DFT results

Within rev-vdW-DF2, NSe (space group No. 14) is found to have a volume of 18 Å³ per atom. Mg4FeSTe4 (space group I-4) was studied in PET-OMat-S (machine-learned potential), where its elastic constant C44 equals 19.26 GPa, its Poisson's ratio (Hill average) equals 0.337, its longitudinal speed of sound in a polycrystal equals 3.901 km/s, its transverse speed of sound in a polycrystal equals 1.933 km/s and its elastic Debye temperature equals 206.2 K.